Calculations on the aqueous cleavage of the Si-N bond of Si(NH2)2(OH)-NH2 (a cluster model of silicon nitride) by H3PO4 with H3O⁺ (3 further explicit waters, etchant at 1 mol/L, its parts already together, associative path) with ωB97M-V/SMD//B3LYP-D4 (remark: this method missed its lab check) yield a relative electronic energy of the H-transfer transition state TS4 (separated reactants as zero) of -221.3 kJ mol⁻¹, an electronic energy ΔE of the fourth reaction intermediate (adduct) referenced to infinitely separated reactants of -243.0 kJ mol⁻¹, an electronic energy change from the separated reactants to the fifth transition state (silicon–nitrogen bond cleavage) of -183.7 kJ mol⁻¹ and a ΔE_elec of the product complex vs. separated reactants of -269.5 kJ mol⁻¹.
With ωB97M-V/SMD//B3LYP-D4, we obtain for the aqueous cleavage of the Si-Si bond of SiF3-Si(OH)3 (a cluster model of silicon) by F⁻ (3 further explicit waters, etchant at 1 mol/L, associative path) (remark: this method missed its lab check) an electronic energy of the fourth transition state relative to the separated reactants (Si-O forms and H transfer) of -35.0 kJ/mol, an electronic energy of the fourth intermediate relative to the separated reactants (with the bond broken and a new group on the center) of -76.3 kJ/mol, an electronic energy of the fifth transition state relative to the separated reactants (2 H transfers) of -45.2 kJ/mol and a ΔE_elec of the product complex vs. separated reactants of -249.2 kJ mol⁻¹.
Calculations on the aqueous reaction Si(NH2)F2-N(SiH3)2 + H3PO4 + H3O⁺ (Si–N cleavage, silicon nitride cluster model) (3 additional explicit water molecules, 1 M preassociated etchant, associative pathway) with ωB97M-V/SMD//B3LYP-D4 (remark: this method missed its lab check) yield a relative electronic energy of the H-transfer transition state TS4 (separated reactants as zero) of -140.0 kJ mol⁻¹, an electronic energy ΔE of the fourth reaction intermediate (adduct) referenced to infinitely separated reactants of -141.1 kJ mol⁻¹, an electronic energy change from the separated reactants to the fifth transition state (silicon–nitrogen bond cleavage) of -104.6 kJ mol⁻¹ and a ΔE_elec of the product complex vs. separated reactants of -139.2 kJ mol⁻¹.